{"compound": "amorphous In-Ga oxide (In:Ga = 3:1)", "system": "In atom (bonded to 4 O and 1 H; to 5 O without the defect; 1.86 Å from the defect) at an O vacancy holding one H (charge +1; as H on metal; the missing O was bonded to 1 In and 2 Ga; nearest metals Ga at 2.1 Å, In at 2.3 Å, Ga at 2.7 Å, Ga at 3.3 Å and In at 3.5 Å)", "method": "HSE06 on r²SCAN geometries", "remark": "such values missed their lab check, which had only other elements; a learned potential made the glass", "quadrupole coupling C_Q of ¹¹⁵In [MHz]": -255}
{"compound": "bare W(110) surface", "system": "reaction Ru(EtCp)2 → Ru(EtCp)* + EtCp* (Ru(EtCp)2 = bis(ethylcyclopentadienyl)ruthenium) at a full inhibitor layer of pyridine (bound by pyridine → C5H4N* + ½ H2; 4.7 per nm²), less one molecule per cell,, 1.48 nm² cell, gas at 10 Pa", "method": "transition-state theory on rev-vdW-DF2//r²SCAN+rVV10", "remark": "not checked against measurements; a product has no bond to the surface, and might desorb; a spectator ligand has slipped on or left its metal; from a constrained structure, not a true saddle; the inhibitors move aside, over an unknown barrier; the true top may be higher; with estimated vibrations", "log10 of the net rate per site in s⁻¹, ignoring competing reactions (150 °C)": -21.4, "log10 of the net rate per site in s⁻¹, ignoring competing reactions (250 °C)": -17.7, "log10 of the net rate per site in s⁻¹, ignoring competing reactions (350 °C)": -15.1}
{"compound": "MgCp2 adsorbed on bare Cu(111)", "system": "coverage 1.14 per nm², reacted: split into MgC5H5 (on Cu) and C5H5 (on Cu), 5 Mg-C bonds opened", "method": "r²SCAN+rVV10", "remark": "this method missed its lab check; other products may be lower", "reactive adsorption energy from the gas (negative if exothermic) [eV]": -1.83}
{"compound": "beta-Si₃N₄", "system": "Zn_Si defect, charge -1, spin 1/2, about Cs symmetry, nucleus: N with 2 Si at 1.74 Å and 1 Zn at 1.99 Å, with the most spin", "method": "DD-PBE0 on HSE06 geometries", "isotropic ¹⁴N hyperfine coupling a [MHz]": 26.0, "axial ¹⁴N hyperfine coupling b (A∥ = a + 2b) [MHz]": 36.3, "quadrupole coupling eQVzz/h of ¹⁴N [MHz]": 4.56, "net spin on the atom (in its Voronoi cell) [electrons]": 0.744}
{"compound": "gas-phase reaction PH(SiH₃)⁻ → PH + SiH₃⁻", "method": "ωB97M-V//ωB97X-D3(BJ)", "remark": "not checked against measurements", "dissociation energy at 0 K [eV]": 3.29}
{"compound": "InGaZnO₄ with an amorphous structure", "system": "Zn atom (neighbours O at 1.96, 2.01, 2.04 and 2.21 Å; H at 1.66 Å; nearest metal Ga at 2.91 Å; 1.66 Å from the defect) at interstitial H (charge 0; as H on metal; nearest metals Zn at 1.7 Å, Ga at 2.4 Å, In at 2.7 Å, Zn at 2.8 Å and Ga at 2.9 Å)", "method": "LAK on r²SCAN geometries", "remark": "a learned potential made the glass; the structure isn't a minimum in HSE06; this form is never the stable one in HSE06", "net s spin on the atom (in its PAW sphere) [electrons]": 0.003, "net p spin on the atom (in its PAW sphere) [electrons]": 0.013, "net d spin on the atom (in its PAW sphere) [electrons]": 0.088}
{"compound": "R3m InGaZnO₄ with 25% of the Zn atoms replaced by Lu (3.1×10²¹ cm⁻³)", "system": "crystal with Ga and Zn in separate layers, periodic array of neutral dopants, at the undoped r2SCAN lattice, no spin-orbit coupling", "method": "HSE06 on r²SCAN geometries", "remark": "not checked against measurements; the valence band edge is ill-defined", "shift on doping of the lowest level into which the valence band edge splits [eV]": -0.904, "spectral weight of the lowest level into which the valence band edge splits [%]": 26, "shift on doping of the second-lowest level into which the valence band edge splits [eV]": -0.735, "spectral weight of the second-lowest level into which the valence band edge splits [%]": 14, "shift on doping of the third-lowest level into which the valence band edge splits [eV]": -0.359, "spectral weight of the third-lowest level into which the valence band edge splits [%]": 28}
{"compound": "isolated Cu adatom on Mo(110) whose top layer contains Ge at a fraction of 1/4", "method": "r²SCAN+rVV10", "remark": "this method missed its lab check on metal adatoms; the added element's arrangement is assumed", "adsorption energy from the free atom (negative if bound) [eV]": -3.420}
{"compound": "In₆Au₄Rb", "space_group": "P6̄m2", "system": "r2SCAN structure", "method": "LAK + Boltzmann transport with a constant mean free path", "remark": "not checked against measurements", "transverse orbital magnetoresistance Δρ/ρ (averaged over three axes, with field times mean free path at 100 T nm) [%]": 3.7, "transverse orbital magnetoresistance Δρ/ρ (averaged over three axes, with field times mean free path at 1000 T nm) [%]": 81, "longitudinal orbital magnetoresistance Δρ/ρ (averaged over three axes, with field times mean free path at 100 T nm) [%]": 1.4, "longitudinal orbital magnetoresistance Δρ/ρ (averaged over three axes, with field times mean free path at 1000 T nm) [%]": 22}
{"compound": "otherwise clean Si(001)-2×1", "system": "reaction F* + H* → HF(g) (recombinative desorption) at the two atoms of one dimer (Si-F and Ge-H), 2.36 nm² cell", "method": "transition-state theory on rev-vdW-DF2//r²SCAN+rVV10", "remark": "r2SCAN+rVV10 missed its lab check on barriers; the products lie above the transition state", "log10 of the rate constant of crossing the barrier in s⁻¹ (400 °C)": -2.7, "log10 of the rate constant of crossing the barrier in s⁻¹ (600 °C)": 1.0, "log10 of the rate constant of crossing the barrier in s⁻¹ (800 °C)": 3.3, "log10 of the rate constant of crossing the barrier in s⁻¹ (1000 °C)": 4.9}
{"compound": "InAs", "space_group": "F-43m", "system": "shifted antiphase boundary on (110), after sliding sideways from the ideal structure, repeated every 30 Å", "method": "TASK on r²SCAN geometries", "remark": "not checked against measurements; a shift away from the gap comes only from the repetition", "theoretical band gap narrowing [eV]": 0.085, "valence band edge relative to the perfect crystal's [eV]": 0.154, "conduction band edge relative to the perfect crystal's [eV]": 0.068}
{"compound": "the aqueous cleavage of the Si-O bond of SiF3-OSiH3 (a cluster model of SiO2) by NH3", "system": "3 further explicit waters, etchant at 1 mol/L, associative path", "method": "ωB97M-V/SMD//B3LYP-D4", "remark": "this method missed its lab check; the change with temperature is unreliable", "Gibbs energy barrier at 80 °C (largest rise from the reactants or any minimum reached first, even off the path) [kJ/mol]": 74.2, "log10 of the Eyring rate per bond in s⁻¹ (80 °C, 1 mol/L of etchant)": 1.9}
{"compound": "BN", "space_group": "F4̄3m", "system": "Siᵢ defect, neutral", "method": "PBEsol (partly with r²SCAN force constants) + T-matrix", "remark": "not checked against measurements; from a small supercell, whose images affect the defect strongly", "resonant phonon-scattering frequency [THz]": 5.1}
{"compound": "corundum-type Ga₂O₃", "system": "W_Ga defect", "method": "hybrid DFT (HSE06)", "highest stable charge [e]": 3, "lowest stable charge [e]": 0.00}
{"compound": "single Sb atom adsorbed on Ru(0001)", "method": "r²SCAN+rVV10", "distance to the nearest Ru atom (at its lowest site) [Å]": 2.63, "height above the clean surface's outermost atom (at its lowest site) [Å]": 2.08, "Bader charge (at its lowest site) [e]": 0.18, "magnitude of its Hirshfeld spin moment (at its lowest site) [μB]": 0.00, "energy in the hcp hollow less that in the fcc hollow [eV]": -0.061}
{"compound": "a-Al₂O₃ (7.2 OH/nm²)", "system": "O atom (bonded to C, and to Al of the surface) of intact adsorbed HCHO, coverage 0.90 per nm²", "method": "r²SCAN ΔSCF on r²SCAN+rVV10 geometries", "remark": "one small patch, and a learned potential made the glass; the surface is metastable, as it has a lower form; at best metastable, as a reacted form is lower", "initial-state part of the O 1s shift (relative to the substrate's own line) [eV]": 2.94}
{"compound": "β-Ga2O3 (C2/m) with Hf on 1.67% of the Ga sites (6.3×10²⁰ cm⁻³)", "system": "periodic array of neutral dopants, site beside 6 O, at the undoped r2SCAN lattice, no spin-orbit coupling", "method": "DFT (r2SCAN)", "remark": "the same calculation in HSE06 missed its lab check", "theoretical change in the band gap on doping (between the host-like band edges) [eV]": 0.043}
{"compound": "an extra O atom in amorphous Ru72B28", "system": "in one cell, at the most stable site, with nearby atoms Ru 1.98, Ru 1.98, Ru 2.01, Ru 2.02 Å away, without zero-point energy", "method": "DFT (r2SCAN)", "remark": "not checked against measurements; a learned potential made the glass", "solution energy at the most stable site (per atom, from triplet O2 gas) [eV]": -0.66}
{"compound": "the aqueous conversion of [In(S2O3)(H2O)5]⁺ (octahedral, singlet, ligand bound by 1 S) to [In(S2O3)(H2O)6]⁺ (pentagonal bipyramidal, singlet, ligand bound by 1 S)", "system": "balanced by liquid water; ligand, in any protonation state: thiosulfate", "method": "r²SCAN-D4/SMD//B3LYP-D4 with no outer waters", "remark": "not checked against measurements", "standard Gibbs energy change at 25 °C [kJ/mol]": 19.7}
{"compound": "gaseous HfCpCl2⁻", "system": "singlet, anion of: dichloro(cyclopentadienyl)hafnium", "method": "B2GP-PLYP-D3(BJ)//ωB97X-D3(BJ)", "remark": "a ground state's spin is unsure", "electronic energy of the triplet relative to the singlet [eV]": 0.24}
{"compound": "OsLuB₂", "space_group": "Pnma", "system": "r2SCAN structure, axes b < a < c", "method": "hybrid DFT (HSE06)", "ballistic conductance per area (across the (001) plane) [×10¹⁵ S/m²]": 0.182, "ballistic conductance per area (across the (100) plane) [×10¹⁵ S/m²]": 0.201, "ballistic conductance per area (across the (010) plane) [×10¹⁵ S/m²]": 0.177, "ballistic conductance per area (across the (110) plane) [×10¹⁵ S/m²]": 0.192, "ballistic conductance per area (across the (101) plane) [×10¹⁵ S/m²]": 0.182, "ballistic conductance per area (across the (011) plane) [×10¹⁵ S/m²]": 0.179}
{"compound": "F-terminated Si(110) (one F per surface Si atom)", "system": "etch step (*Si)(*SiF)SiF2 + HF(g) → (*Si)SiF3 + *SiHF (HF breaking the Si-Si chain bond; once the site has reacted with 1 F2), 1.25 nm² cell", "method": "HSE06-D3(BJ)//r²SCAN+rVV10", "remark": "r2SCAN+rVV10 missed its lab check on barriers", "activation barrier (from the adsorbed state) [eV]": 1.67, "transition-state energy (relative to the separated reactants) [eV]": 1.46, "reverse barrier [eV]": 2.36, "overall barrier (largest rise from any state to a later one) [eV]": 1.67}
{"compound": "single Li adatom on L12-Al₃Li(111) with mixed Al/Li termination", "system": "top atoms shifted to the lowest form found in the cut's own cell", "method": "DFT (r2SCAN)", "remark": "not checked against measurements; this form of the face wouldn't be stable in equilibrium", "Vineyard attempt frequency (along [10-1]) [THz]": 9.9, "magnitude of the saddle's imaginary frequency (along [10-1]) [THz]": 2.2}
{"compound": "Be-doped wurtzite Zn₀.₆₇Mg₀.₃₃O with Be on 16.7% of cation sites", "system": "stress-free, one quasi-random Zn24Mg16Be8O48 cell, single domain", "method": "r²SCAN+rVV10", "remark": "not checked against measurements", "piezoelectric constant e33 [C/m²]": 1.44, "piezoelectric constant e31 [C/m²]": -0.64, "piezoelectric constant e15 [C/m²]": -0.44, "piezoelectric constant e31,f of a clamped film [C/m²]": -1.40}